Simulation summary

| compound | symmetry | system | functional | result |
|---|---|---|---|---|
| orthorhombic AgGaS2 | - | 300 K | r2SCAN | lattice thermal conductivity along the a axis within a single 100 nm grain 0.66 W/(m K); grain-interior phonon thermal conductivity parallel to b at 100 nm grain size 0.68 W/(m K); single-grain lattice thermal conductivity κ_l (c axis, 100 nm grain) 0.75 W/(m K) |
| CuVO4 | Imma | at 300 K | r2SCAN+rVV10 | median phonon group velocity (heat-carrying modes, minimum-κ direction) 2.2 km/s; median lifetime of the phonons responsible for heat conduction along the hardest heat-flow direction 5.3 ps |